sodium tantalum niobium oxide Na2TaNbO6 (R3, no. 146) by DFT-r2SCAN → ΔEf -2.80 eV per atom
potassium tin chloride KSnCl3 (R3c, no. 161) by DFT-PBEsol → ΔEf -1.45 eV per atom
Rb3P2F12I (R-3c, no. 167) by r²SCAN+rVV10 → ΔEf -2.91 eV per atom
Cu2AgAu7AlO2 (P3m1) by r²SCAN+rVV10 → density ρ 14.67 g/cm^3, total density of states (TDOS) at EF 0.204 per eV per atom
hafnium iron antimonide Hf6FeSb2 (P-62m, no. 189) by DFT-r2SCAN → volume 20.6 Å3/atom
TiSnO4 (Pm) by DFT-r2SCAN → ΔEf -2.56 eV per atom
K-Pt-Sn compound KPt2Sn2 (P4/nmm, no. 129) by r²SCAN+rVV10 → density ρ 9.54 g/cm^3, signed distance to the hull of all other phases (positive above) 24 meV per atom, E_coh per atom 4.53 eV per atom, total density of states (TDOS) at EF 0.40 per eV per atom
UBa2O2I2F4 (I4/mmm, no. 139) by DFT-r2SCAN → density ρ 5.65 g/cm^3, signed distance to the hull of all other phases (positive above) 40 meV per atom, E_coh per atom 5.23 eV per atom
LiLaTe2 (P21/c) by r²SCAN, of the electrons alone, at long wavelengths → Δn 0.127, refractive index 2.823
sodium lithium titanium oxide Na3LiTi2O6 (C2/m, no. 12) by DFT-HSE06 → electronic contribution to the dielectric constant 3.71, frequency of the lowest-lying optic mode at the zone centre 80 cm-1, highest zone-centre vibrational frequency including the LO shift 734 cm-1
SrGe2B2O8 (Pnma, no. 62) by DFT-r2SCAN → ε∞ (r2SCAN) 2.90
Pd-Hg-In compound Pd2Hg2In (P4/mbm, no. 127) by DFT-r2SCAN → volume 19.4 Å3/atom
cobalt platinum oxide CoPtO2 (P63/mmc, no. 194) by DFT-r2SCAN → flat-surface solar absorptance 48 %, light transmittance τv of a layer of thickness 200 nm under daylight illumination 0.0 %
Cd2CsAsI2 (P-4m2, no. 115) by r²SCAN+rVV10 → CBM effective mass 0.20 m₀
ordered Hf0.5Ti0.5O2 (Cmm2, no. 35) by GW (G0W0@r²SCAN) → calculated Eg 4.57 eV; vs experiment: Hf0.5Ti0.5O2 (orthorhombic, Pbcn): optical gap 3.42 eV (film, annealed, indirect allowed transition, XPS Hf:Ti 0.38:0.62, optical absorption)
Nb6Cu4Ga3 (C2/m) by DFT-r2SCAN → magnetization M 0.00 Bohr magnetons per atom